{"compound": "Pd8Pu", "space_group": "I4/mmm", "method": "r2SCAN", "remark": "the magnetic order is undecided", "largest site-resolved magnetic moment [μB]": 4.09, "saturation magnetisation μ_0M_s [T]": 0.00, "absolute spin polarisation at the Fermi level [%]": 0.00, "energy advantage of parallel spin alignment over the best alternative arrangement [meV per magnetic atom]": -1}